Calculated properties

Formula; Symmetry; Case; Functional; Substitution energy [eV]
Ru2MoZr3Si3; Cm; Ta substitutional on Zr (site 1 of 2), 1 in every 9 substituted; r2SCAN meta-GGA; 0.72